compound	symmetry	system	functional	surface energy [J m⁻²]
SnSO4	Pnma	(101) surface, ending in half a plane of Sn over 2 O	r²SCAN+rVV10	0.33
Ba2CaTe3 (10-10)	P-3m1, No. 164	Te (out of BaTe) termination above Ba (out of BaTe) and CaTe	r²SCAN+rVV10	0.77
Bi3In3S8	R-3m	(0001) surface, ending in half a plane of In over In and 4 S	r²SCAN+rVV10	0.25
ZrMnGe (100)	Pnma, No. 62	Zr termination above Mn	r2SCAN	2.21
Pr6N3S4Br (102)	Pnma, No. 62	S termination above 2 Pr	r2SCAN	0.83
tungsten disulfide (0001)	P-6m2, No. 187	S termination above W, S, S, W, S and S	r²SCAN+rVV10	0.13
HfTi2Pt4Sb4	I-42m	(001) surface, ending in half a plane of HfSb2 over 2 Pt	r2SCAN	1.70
Sc10Ge6C (0001)	P-31m, No. 162	half a plane of Sc termination above 3 Ge	r2SCAN	1.16
C5H3ClCuNS (001)	P2_1/c, No. 14	H termination above H, C (out of CH), C (out of CN), Cl (out of CSCl), C, C, CS (out of CSCl), N (out of CN), H (out of CH), Cu and H	r²SCAN+rVV10	0.24
calcium tantalum oxynitride (010)	Pmc2_1, No. 26	2 O termination above O	r2SCAN	1.28
double perovskite SFMO (001)	I4/m, No. 87	half a plane of Sr2O2 termination above FeMoO4	r2SCAN	1.21
Gd2Ti2O7	Fd-3m	(110) surface, ending in half a plane of GdTi over 2 O	r2SCAN	1.04
barium (100)	Im-3m, No. 229	Ba termination above Ba	r2SCAN	0.34
ErCu2Si2 (001)	I4/mmm, No. 139	half a plane of Er termination above Si	r2SCAN	2.00
Ba6TeSe2S3	C2/m	(100) surface, ending in Ba over BaSeS	r²SCAN+rVV10	0.47
α-SrCr2O4 (201)	-	Sr (out of SrO8) termination above 8 O (out of SrO8) and Sr2Cr8	r²SCAN+U	1.36
Hf3InB (111)	Pm-3m, No. 221	half a plane of B termination above Hf3In	r2SCAN	2.33
La4N2Se2S (010)	C2/m, No. 12	La4N2Se2S termination above La4N2Se2S	r2SCAN	1.03
HfTi5C5 (001)	C2/m, No. 12	half a plane of Ti termination above TiC	r2SCAN	2.59
NbPSe (011)	Immm, No. 71	Se termination above P	r2SCAN	0.40
Yb2Ge (001)	Pnma, No. 62	Yb termination above Ge	r2SCAN	0.87
AuIn4S3	Pmmn	(001) surface, ending in 2 S over 2 In	r²SCAN+rVV10	0.71
Rb2Ni(H2P2O7)2·2H2O	P-1	(010) surface, ending in half a plane of O over H and O	r²SCAN+U	0.28
SrPd2Al5 (100)	Immm, No. 71	SrPd2Al5 termination above SrPd2Al5	r2SCAN	1.26